DFT results

Q: What does PBEsol ΔSCF on r2SCAN+rVV10 geometries give for a surface Mg atom (bonded to 5 O, and to O of the adsorbate; 0.1 Å above the adsorbate-free surface's top heavy atom; one of 2 alike) beside reacted hexafluoroacetylacetone (enol) (split into C5HF6O2 (on Mg) and H (on O)) on clean (100) surface of MgO (coverage 0.71 per nm²) (remark: its lab check passed, but had no case like this; its calibration, in a metal, may not carry over; other products may be lower)?
A: The Mg 2p3/2 core ionization energy (relative to the vacuum level of the surface with no adsorbate, calibrated using one experimental peak) is 53.87 eV.